Calculated properties

DFT (PBEsol) gives CoAlO3 in R-3 (at 6 GPa) a lowest zone-center optical phonon frequency (negative if imaginary) of 314.8 cm-1.
DFT (PBE) predicts that BaTiO3 in Pm-3m (on the lattice of SrTiO3) has a lowest zone-center optical phonon frequency (negative if imaginary) of -100.1 cm-1 and an average ε∞ of 6.672. Measurements on unstrained BaTiO3 (P4mm) find an electronic permittivity of 5.76 (approximate, square of visible refractive index 2.4).
DFT (PBEsol) gives Mg4S2SeTe in P3m1, #156 a lowest zone-center optical phonon frequency (negative if imaginary) of 35.18 cm-1.
MEAM (force field) gives Mn3Co2Ni in P4/mmm, #123 a lowest zone-center optical phonon frequency (negative if imaginary) of 127.9 cm-1.
SevenNet-l3i5 (machine-learned potential) gives PbTiO3 in Amm2, #38 ((001) plane strained biaxially by -0.75%) a lowest zone-center optical phonon frequency (negative if imaginary) of 73.12 cm-1.
PET-MAD-S 1.6 (machine-learned potential) gives ordered Sn0.5Ge0.1Si0.4 in R3m, #160 a lowest zone-center optical phonon frequency (negative if imaginary) of 27.67 cm-1.
PET-OMat-S (machine-learned potential) predicts that W2SiGe in Pmmm has a lowest zone-center optical phonon frequency (negative if imaginary) of -130.4 cm-1.
PET-MAD-S 1.6 (machine-learned potential) predicts that C3GeSi6 in R3m, #160 has a lowest zone-center optical phonon frequency (negative if imaginary) of 96.83 cm-1.
DFT (LDA) gives B2NP in R3m, #160 a lowest zone-center optical phonon frequency (negative if imaginary) of 291.0 cm-1.
DFT (PBEsol) gives ordered NbAs0.5P1.5 in Cm, #8 a lowest zone-center optical phonon frequency (negative if imaginary) of 156.6 cm-1.
DFT (LDA) gives CuAlO2 in P4/mmm, #123 a lowest zone-center optical phonon frequency (negative if imaginary) of -353.1 cm-1.
PET-OMat-S (machine-learned potential) predicts that PbSi4C5 in R3m, #160 ((0001) plane strained biaxially by -3.6%) has a lowest zone-center optical phonon frequency (negative if imaginary) of 66.42 cm-1.
PET-OMat-S (machine-learned potential) gives InGa2AlSb4 in Pmm2, #25 (at 2 GPa) a lowest zone-center optical phonon frequency (negative if imaginary) of 37.22 cm-1.
SevenNet-l3i5 (machine-learned potential) predicts that Na2O in Pn-3m has a lowest zone-center optical phonon frequency (negative if imaginary) of -84.11 cm-1.
DFT (r2SCAN) predicts that BaIn2 in P4/nmm, #129 has a lowest zone-center optical phonon frequency (negative if imaginary) of 51.84 cm-1.
DFT (PBE) gives α-SrSi2 a lowest zone-center optical phonon frequency (negative if imaginary) of 61.12 cm-1.
PET-MAD-S 1.6 (machine-learned potential) gives HfV2Nb2N5 in R3m a lowest zone-center optical phonon frequency (negative if imaginary) of 86.79 cm-1.
CHGNet 0.3.0 (machine-learned potential) gives CaFe2ZrO6 in R3, #146 (remark: doubtful: it relaxed to a cell whose proportions differ from the given one's by over 8%) a lowest zone-center optical phonon frequency (negative if imaginary) of 126.9 cm-1.
DFT (PBE) gives TiCoPtCu in Pmmm, #47 a lowest zone-center optical phonon frequency (negative if imaginary) of 117.5 cm-1.
DFT (PBEsol) gives ordered In0.5Ga0.5Sb in P3m1, #156 ((0001) plane strained biaxially by -1%) a lowest zone-center optical phonon frequency (negative if imaginary) of 30.00 cm-1.
Stillinger-Weber (force field) gives ordered CdS0.5Se0.5 in R3m, #160 ((0001) plane strained biaxially by -1%) a lowest zone-center optical phonon frequency (negative if imaginary) of 85.02 cm-1.
DFT (r2SCAN) gives YScInN3 in I4mm, #107 ((100) plane strained biaxially by +2%) a lowest zone-center optical phonon frequency (negative if imaginary) of 100.7 cm-1.
DFT (PBEsol) predicts that AuAl in Fd-3m has a lowest zone-center optical phonon frequency (negative if imaginary) of 67.39 cm-1.
GFN1-xTB (tight binding) gives h-BN in P63/mmc, #194 (uniaxially strained by -0.8% along [1-100]) a lowest zone-center optical phonon frequency (negative if imaginary) of 18.38 cm-1.